Q: What does r²SCAN give for CsSrRhO<sub>3</sub> (C2/m)?
A: The number of 5p electrons per cesium atom in filled states is 5.9, the mean energy of the filled cesium 5p states measured from the Fermi level is -8.96 eV, the number of 4d electrons per rhodium atom in filled states is 7.3, the mean energy of the filled rhodium 4d states measured from the Fermi level is -3.37 eV, the number of 2p electrons per oxygen atom in filled states is 5.1 and the mean energy of the filled oxygen 2p states measured from the Fermi level is -3.45 eV.

Task: estimate the r²SCAN result for CsH<sub>2</sub>BrF<sub>8</sub> (C2/m).
Answer: number of 2p electrons per fluorine atom in filled states 5.5 and F 2p-band center vs. VBM (occupied states) -2.83 eV

Task: estimate the r²SCAN+rVV10 result for Mg<sub>2</sub>CdZn<sub>2</sub>Te<sub>5</sub> (I-4m2).
Answer: number of 5p electrons per tellurium atom in filled states 5.2 and Te 5p-band center vs. VBM (occupied states) -1.98 eV

Q: What does r²SCAN+U give for UNa2F6 (P321, No. 150)?
A: The number of 6d electrons per uranium atom in filled states is 1.2, the U 6d-band center vs. VBM (occupied states) is -5.49 eV, the number of 5f electrons per uranium atom in filled states is 2.5, the U 5f-band center vs. VBM (occupied states) is -1.00 eV, the number of 2p electrons per fluorine atom in filled states is 5.6 and the F 2p-band center vs. VBM (occupied states) is -4.33 eV.